Computed values

LAK ΔSCF on r2SCAN geometries run on glassy InGaZnO4, O atom (neighbours Ga at 1.86 Å (which has 5 O), Zn at 1.97 Å (4 O), Zn at 2.14 Å (5 O), In at 2.20 Å (5 O)), non-defective cell, melt-quench realization 6 (remark: not checked against measurements; a learned potential made the glass) finished: O 1s XPS binding energy shift vs. the mean over O atoms in the defect-free film = 0.05 eV
PBEsol ΔSCF on r2SCAN geometries run on α-quartz SiO2 (P3221), P on Si's site next to a vacancy of O, charge -1, atom: O with 1 Si at 1.63 Å and 1 P at 1.67 Å, 1.5 Å from the defect (remark: such values missed their lab check) finished: O 1s core-level binding energy shift from the defect-free crystal = -1.25 eV